Computed values

## Si solute diffusion along the fcc-Ir Σ7 (321)/[-111] symmetric tilt GB
RPBE results
remark: the same calculation in r2SCAN missed its lab check
vacancy-mediated migration barrier of substitutional Si on Ir sites along [-111], as an Si–vacancy pair: 1.17 eV
vacancy-mediated migration barrier of substitutional Si on Ir sites along [1-45], as an Si–vacancy pair: 1.29 eV
migration energy of the Si interstitial or interstitialcy along [-111]: 2.16 eV
migration energy of the Si interstitial or interstitialcy along [1-45]: 2.50 eV